Ge$_{4}$TeSe$_{3}$ [R3m, no. 160]
functional: r2SCAN+rVV10
average Bader volume of Ge: 19.8 Å³
average Bader volume of Te: 31.6 Å³
average Bader volume of Se: 28.2 Å³